strontium silver fluoride SrAg6F8 (R-3), +3% uniaxial deformation along [1-100]; PBEsol (remark: doubtful); mean electronic dielectric constant ε∞ 4.151; zero-frequency electronic refractive index (directional average) 2.038
Al2CS (P-4m2), +6.75% shear deformation between [001] and [110]; LDA; strain-induced change in total energy 18.07 meV per atom; σ_shear 5.724 GPa